Simulation summary

We ran r²SCAN on ordered NaHg$_{0.5}$Zn$_{0.5}$F$_{4}$ (space group P$\bar{1}$) and found that its hole mass m$_{h}$ at 3 degrees from [1$\bar{1}$0] is 5.1 m_0.

We ran r²SCAN on TlInAs$_{2}$O$_{7}$ (space group P$\bar{1}$) and found that its m$_{h}$ at 15° to the (100) plane normal is 5.7 m_0, its hole mass m$_{h}$ at 15 degrees from [01$\bar{1}$] is 11 m_0 and its hole mass m$_{h}$ at 15 degrees from [011] is 26 m_0.